Computed values

r2SCAN meta-GGA gives TmMg₃ (space group P6₃/mmc) an average volume per atom of 24 Å³/atom.